* wurtzite CdO (P6_3mc), +4.5% equibiaxial strain in (10-10), other strain components zero: DFT-LDA theoretical energy band gap 0.00 eV [measured: unstrained CdO (Fm-3m): optical gap = 2.5 eV]